Formula & Space group & Theory & Result \\
\hline
tetragonal Cs₂Ag₂Br₅ & P4/mmm & r²SCAN+rVV10 & real part of the dielectric constant at a wavelength of 633 nm 1.7; imaginary dielectric function ε_2(633 nm) 0.72 \\
monoclinic Ba₂Cu₂Sn & C2/c & r2SCAN & bulk resistivity times mean free path along the axis where the product is largest 411 ×10⁻¹⁶ Ω m² \\
tetragonal SrSc₄Al₅ & P4/mmm & r2SCAN & color coordinate L* 81; CIE a* -2; b* value 2; CIELAB chroma 2 \\
tetragonal ordered ScMg₀.₂Zn₀.₈ & P4/mmm & r2SCAN & real part of the dielectric constant at a wavelength of 633 nm -2.3; imaginary dielectric function ε_2(633 nm) 17 \\
monoclinic RbLiZnBr₄ & P2₁/m & r²SCAN+rVV10 & occupation n_4p per Rb atom 6.0; occupied Rb 4p band centre relative to the VBM -9.63 eV; occupation n_3d per Zn atom 10; occupied Zn 3d band centre relative to the VBM -5.65 eV; occupation n_4p per Br atom 5.7; occupied Br 4p band centre relative to the VBM -1.53 eV \\
Li2PmSmSe4 & P2/m & r2SCAN & splitting of the top two valence bands 0.12 eV \\
monoclinic Zr₆C₃ON₂ & C2/m & r2SCAN & elastic stiffness constant C44 185 GPa; elastic stiffness constant C55 154 GPa; elastic stiffness constant C66 151 GPa; elastic stiffness constant C15 20.6 GPa; elastic stiffness constant C25 -7.6 GPa; elastic stiffness constant C35 -2.7 GPa \\
orthorhombic MgZr₂O₅ & Cmcm & r²SCAN + spin-orbit coupling & VB spin splitting 0.00 meV; k-linear spin-splitting coefficient of the valence band 0.00 eV Å; spin-splitting energy ΔE (CB) 0.00 meV; coefficient α of the linear-in-k spin splitting in the conduction band 0.00 eV Å \\